Simulation summary

the (11-20) HfTaNb surface in P3m1, no. 156 (film 11.7 angstroms in thickness) was studied in BEEF-vdW (remark: doubtful: it includes the strain energy of another functional's geometry), where its surface energy γ equals 2.17 J/m^2.

The (001) surface of V4Rh in C2/m (10.5 Å film) was studied in r²SCAN, where its surface energy γ equals 3.02 J/m^2.

the (101) Mg2Sc2Ir4B surface in I4/mmm, no. 139 (film 9.4 angstroms in thickness) was studied in GAM (remark: doubtful: it includes the strain energy of another functional's geometry), where its surface energy γ equals 1.61 J/m^2.

Within PBEsol, the (100) ordered Rb0.5K0.5SbS2 surface in C2, no. 5 (film 15.2 angstroms in thickness) is found to have a surface energy γ of 0.21 J/m^2.

Within SevenNet-l3i5 (machine-learned potential), the (110) surface of RuCuGa2 in P4/mmm (4.4 Å film) is found to have a surface energy γ of 1.08 J/m^2.

the (110) Mg3Pd2In surface in P4/mmm, no. 123 (film 4.4 angstroms in thickness) was studied in rev-vdW-DF2 (remark: doubtful: it includes the strain energy of another functional's geometry), where its surface energy γ equals 1.02 J/m^2.

Within r2SCAN+SOC, the (001) Li3Ba2NbN4 surface in C2/c, no. 15 (film 19.1 angstroms in thickness) (remark: doubtful: it includes the strain energy of another functional's geometry) is found to have a surface energy γ of 0.93 J/m^2.

the (001) Sc2TiNbGe2 surface in P-4m2, no. 115 (film 14.6 angstroms in thickness) was studied in r2SCAN+SOC, where its surface energy γ equals 1.01 J/m^2.

the (100) La3Bi7 surface in Cmmm, no. 65 (film 9.7 angstroms in thickness) was studied in LDA (remark: doubtful: it includes the strain energy of another functional's geometry), where its surface energy γ equals 0.59 J/m^2.

the (010) LaN2 surface in C2/c, no. 15 (film 4.1 angstroms in thickness) was studied in r2SCAN+SOC (remark: doubtful: it includes the strain energy of another functional's geometry), where its surface energy γ equals 1.23 J/m^2.

the (10-10) Hf2AlN MAX phase surface (film 13.7 angstroms in thickness) was studied in HSE06 (remark: doubtful: it includes the strain energy of another functional's geometry), where its surface energy γ equals 2.60 J/m^2.

the (110) monoclinic ZrO2 surface (film 3.6 angstroms in thickness) was studied in optB88-vdW (remark: doubtful: it includes the strain energy of another functional's geometry), where its surface energy γ equals 1.32 J/m^2. As measured, ZrO2 (monoclinic, P21/c) has a mean surface energy of 1.9 J/m² (surface enthalpy, derived from experimental data).

Within r²SCAN, the (100) BaZn2Al5 surface in Immm, no. 71 (film 10.6 angstroms in thickness) is found to have a surface energy γ of 0.69 J/m^2.

Within MACE-MPA-0 (machine-learned potential), the (10-10) surface of ScZr3Ru4 in R-3m (6.6 Å film) is found to have a surface energy γ of 2.17 J/m^2.

Within HSE06, the (0001) HfTa2Nb2 surface in R-3m, no. 166 (film 9.5 angstroms in thickness) (remark: doubtful: it includes the strain energy of another functional's geometry) is found to have a surface energy γ of 2.76 J/m^2.

Within PBEsol, the (110) Cs2NbBr2I4 surface in C2/m, no. 12 (film 6.8 angstroms in thickness) is found to have a surface energy γ of 0.09 J/m^2.